{"formula": "strontium oxide", "sg": "P6_3/mmc", "case": "biaxially strained by -2% in the (11-20) plane", "xc": "PBEsol", "hole mass (harmonic mean over directions) [m_e]": 0.752, "median energy of the optical transitions [eV]": 8.345, "energy relative to the unstrained cell [meV/atom]": 8.516, "mean in-plane stress, positive in tension [GPa]": -3.982}
{"formula": "KCoO2", "sg": "P6_3/mmc", "xc": "PET-OMat-S (machine-learned potential)", "bulk modulus [GPa]": 122}
{"formula": "TiAgAl3", "sg": "P3m1", "case": "at 5 GPa", "xc": "PBEsol", "calculated band gap [eV]": 0.00}
{"formula": "Ti2WCu6", "sg": "P6/mmm", "xc": "PET-MAD-S 1.6 (machine-learned potential)", "volume [Å³ per atom]": 13.0}
{"formula": "Ta3N5", "sg": "Cmcm", "case": "+2.25% shear strain between [001] and [010]", "xc": "HSE06", "calculated smallest direct gap [eV]": 2.437}
{"formula": "Ti2Te", "sg": "C2/m", "xc": "r2SCAN", "volume [Å³ per atom]": 20.6}
{"formula": "gold(III) chloride", "sg": "P2_1/c", "case": "at 0.5 GPa", "xc": "evGW0@r2SCAN", "calculated band gap [eV]": 3.41}
{"formula": "MoRh", "sg": "Cmmm", "xc": "r2SCAN", "density of states within about 0.2 eV of the Fermi level [states/eV per atom]": 0.862, "mean Fermi velocity [10⁵ m/s]": 3.644}
{"formula": "OsInO4", "sg": "P2_1/c", "xc": "mTASK", "density of states within about 0.4 eV of the Fermi level [states/eV per atom]": 0.124, "spin polarisation near the Fermi level [%]": 49.61, "largest spin moment on one atom [μB]": 2.304}
{"formula": "BaGa4O7", "sg": "Pmn2_1", "case": "biaxially strained by -1% in the (001) plane", "xc": "HSE06", "calculated smallest direct gap [eV]": 4.655}
{"formula": "Cu3As2O8", "sg": "P-1", "xc": "r2SCAN", "remark": "not the ground state", "formation energy [eV per atom]": -1.07, "experiment": "Cu3As2O8 (P21/c): formation enthalpy = -1522.6 kJ/mol (298 K)"}
{"formula": "TiPd", "sg": "P4/nmm", "xc": "EAM (force field)", "elastic constant C44 [GPa]": 78.68, "Poisson's ratio (Hill average)": 0.402}
{"formula": "MgSc2GeO6", "sg": "R3", "case": "at the lattice parameters of MgSc2HfO6", "xc": "MACE-MPA-0 (machine-learned potential)", "shear modulus (Hill average) [GPa]": 68.26, "Young's modulus (Hill average) [GPa]": 168.0, "elastic constant C11 [GPa]": 227.4, "elastic constant C12 [GPa]": 81.99, "elastic constant C13 [GPa]": 36.15, "elastic constant C33 [GPa]": 186.6}
{"formula": "Sr4Sn3Si", "sg": "Pmm2", "xc": "MACE-MPA-0 (machine-learned potential)", "volume [Å³ per atom]": 33.1}
{"formula": "TlCdCrCl6", "sg": "P312", "xc": "LDA", "volume [Å³ per atom]": 25.5}
{"formula": "Ba3ZrTi2O9", "sg": "Amm2", "case": "-0.5% biaxial strain in the (001) plane", "xc": "AK13", "remark": "doubtful", "hole mass (harmonic mean over directions) [m_e]": 1.690}